First-principles data

Task: estimate the DFT (PBEsol) result for Mg3Sb2 [Pn-3m, No. 224].
Answer: enthalpy of formation -0.24 eV/atom
Experimentally, Mg3Sb2 (P-3m1) has a formation enthalpy of -71.7 kcal/mol (298 K).

Task: estimate the DFT (PBE) result for ordered HgBeS1.5Se0.5 [P3m1, No. 156].
Answer: c13 42.57 GPa, c33 149.5 GPa, c44 22.46 GPa, Poisson's ratio (Hill) 0.322, speed of sound (longitudinal, polycrystalline) 3.979 km/s and polycrystalline shear wave velocity 2.040 km/s

Q: What does DFT (PBE) give for InGa4AlN6 [P3m1, No. 156]?
A: The a-axis length is 3.257 angstrom, the cell parameter along the c axis is 16.00 angstrom, the mass density is 5.700 g/cc and the ⟨d_NN⟩ is 1.965 angstrom.

Task: estimate the mBJ result for CdHg2S3 [Imm2, No. 44].
Answer: electron band mass 0.15 m0